Calculated properties

According to r2SCAN, CaLa2NPt (No. 123) has an average volume per atom of 24 A^3/atom. According to HSE06, Ag2CdGeSeTe3 (No. 8) (uniaxially strained by -1% along [100]) has an average volume per atom of 31 A^3/atom. At the PBEsol level, MnSiZn (No. 129) (remark: not the ground state) shows an average DOS within approximately ±0.2 eV of the Fermi level of 0.470 states/eV per atom, a spin polarization near the Fermi level of -1.06 %, a G_Hill of 52.74 GPa, a polycrystalline Young's modulus (Hill) of 140.6 GPa, a single-crystal elastic constant C11 of 206.5 GPa and a single-crystal elastic constant C12 of 116.8 GPa. At the r2SCAN+D3(BJ) level, Al2Na2S3Te (No. 5) (remark: doubtful: it includes the strain energy of another functional's geometry) shows a formation energy from the elements of -1.3 eV per atom. At the HSE06 level, IrTi3 (No. 71) shows a lowest zone-center optical phonon frequency (negative if imaginary) of 154.0 cm-1. At the PBEsol level, Al3AsSb2 (No. 156) ((0001) in-plane biaxial strain of -2.4%) shows a lowest zone-center optical phonon frequency (negative if imaginary) of 42.92 cm-1, a Tr(κL)/3 at 300 K of 24.75 W m⁻¹ K⁻¹, a lattice thermal conductivity perpendicular to the c axis at 300 K of 25.71 W m⁻¹ K⁻¹ and a lattice thermal conductivity (κxx + κyy + κzz)/3 at 300 K with one isotope per element of 25.09 W m⁻¹ K⁻¹. At the MACE-MPA-0 (machine-learned potential) level, Ag2GeMgSe4 (No. 121) shows a formation energy from the elements of -0.5 eV per atom. According to PET-OMat-S (machine-learned potential), N2TiW (No. 59) has a formation energy from the elements of -1.0 eV per atom.